First-principles data

| Formula | Symmetry | Case | Method | Strain component in the direction normal to (0001) [%] |
|---|---|---|---|---|
| GaAlSb$_2$ | R3m | -1% biaxial strain in the (0001) plane | DFT-LDA | 0.564 |
| RbFeCl₃ | #194 | biaxial ε_∥ = -2%, (0001) plane | r2SCAN meta-GGA | 0.834 |
| ilmenite-type MnSnO3 | R-3 | -1.5% biaxial strain in the (0001) plane | GGA-PBEsol | 1.694 |
| NiRu | R-3m | +1.2% biaxial strain in the (0001) plane | GGA-PBEsol | -0.679 |
| Mg$_2$TiGeO$_6$ | R3 | +0.8% biaxial strain in the (0001) plane | GGA-PBE | -0.486 |
| InAlNSb | R3m | +2% biaxial strain in the (0001) plane | DFT-LDA | -1.363 |
| PbSi7C8 | R3m | +1% biaxial strain in the (0001) plane | GGA-PBEsol | -0.240 |
| graphite (C) | P6$_3$/mmc | -1% biaxial strain in the (0001) plane | rev-vdW-DF2 | -0.205 |
| Ge$_4$SnSiN$_8$ | R3m | -1% biaxial strain in the (0001) plane | GGA-PBEsol | 0.383 |
| GaInN$_2$ | R-3m | -1.2% biaxial strain in the (0001) plane | GGA-PBEsol | 0.563 |
| Li$_2$BiNbO$_6$ | R3 | -1.5% biaxial strain in the (0001) plane | GGA-PBEsol | 1.031 |
| HfPtSe$_4$ | P-3m1 | -0.75% biaxial strain in the (0001) plane | rev-vdW-DF2 | 0.711 |
| ZrW$_3$TiC$_5$ | R3m | -2.4% biaxial strain in the (0001) plane | GGA-PBEsol | 2.534 |
| ZrSnSe4 | P-3m1 | -1% biaxial strain in the (0001) plane | r2SCAN+D3(BJ) | 0.593 |
| Ge$_5$Si$_3$ | P3m1 | +2.4% biaxial strain in the (0001) plane | r2SCAN meta-GGA | -0.652 |
| Al$_2$NP | R3m | +1.5% biaxial strain in the (0001) plane | GGA-PBE | -0.619 |
| TlGaSeTe | P-6m2 | +1.5% biaxial strain in the (0001) plane | PBE+D3(BJ) | -1.156 |
| Ta$_4$CN | P31m | +0.5% biaxial strain in the (0001) plane | GGA-PBEsol | -0.379 |
| TiTa$_6$ | R-3 | +1.5% biaxial strain in the (0001) plane | GGA-PBEsol | -1.610 |
| MoSiC2 | P63mc | +2% biaxial strain in the (0001) plane | GGA-PBE | -1.057 |
| WMoS$_2$Se$_2$ | P3m1 | +1% biaxial strain in the (0001) plane | PBE+D3(BJ) | -0.356 |
| W$_4$SSe$_7$ | P3m1 | +1% biaxial strain in the (0001) plane | PBE+D3(BJ) | -0.358 |
| hexagonal K$_3$Sb | - | -1% biaxial strain in the (0001) plane | GGA-PBEsol | 0.283 |
| InAlN2 | P3m1 | -3% biaxial strain in the (0001) plane | GGA-PBE | 1.846 |